At the r2SCAN+rVV10 level, a surface Zn atom (bonded to 4 O, and to F of the adsorbate; 1.2 Å below the adsorbate-free surface's top heavy atom) beside intact adsorbed BF3 on ZnO(0001) (wurtzite, hydroxylated, 5.6 bridging OH/nm²) (coverage 0.92 per nm²) (remark: the slab has an unscreened polarization field; a bond of the surface opens) shows a shortest Zn–O bond of 1.98 Å, a longest Zn-O bond distance of 2.18 Å and a surface–adsorbate Zn–F bond length of 2.18 Å.
At the r2SCAN+rVV10 level, a surface Zn atom (bonded to 4 O; 2.6 Å below the adsorbate-free surface's top heavy atom) beside the adsorbed product of the step O-Si(OEt)3* + H2O → O-Si(OH)(OEt)2* + EtOH (earlier: Si(OEt)4 binds at O-H and loses OEt as EtOH) on amorphous InGaZnO4 with 6.9 OH groups/nm² (coverage 0.86 per nm²) (remark: one small patch, and a learned potential made the glass; the surface is metastable, as it has a lower form; the product may have lower forms) shows a shortest Zn–O bond of 1.89 Å and a longest Zn-O bond distance of 2.05 Å.